Simulation summary

When the band of the antisymmetric C-H stretch of CH3 bonded to O (6 modes per cell) at the reacting site before the step O-Hf(OMe)3* + H2S → O-Hf(OMe)2(SH)* + MeOH (earlier: Hf(OMe)4 monomer binds at O-H and loses OMe as MeOH) on α-cristobalite SiO₂(101) with a single-silanol density of 4.9 nm⁻² (1.6 nm² cell) is calculated with DFT-PBEsol (remark: not checked against measurements; rough, from few k-points), the infrared intensity per cell, sum of the two in-plane polarizations is 97 km/mol.